With r²SCAN+rVV10, we obtain for Ag2CdGeTeSe3 in P1 a magnetic moment of 0.00 Bohr magnetons per atom.
Calculations on tetragonal Cu1 Ga1 S4 Sn1 in I-4 with HSE06+D3 yield a magnetic moment of 0.00 Bohr magnetons per atom.